Crystal; Case; Functional; Remark; Relaxation energy in charge state +5, from the equilibrium geometry of charge state +6 [eV]
cubic indium sesquioxide; substitutional S on the O site (S_O), μ_tot(q = +6) = 0 μB, μ_tot(q = +5) = 1 μB; HSE06; "it has rearranged away from the named sites; the same atoms are lower as another defect; a lower electronic state was found; one charge is never the lowest (negative U); an unsure charge correction; from an extrapolated curve; such values missed their lab check"; 2.34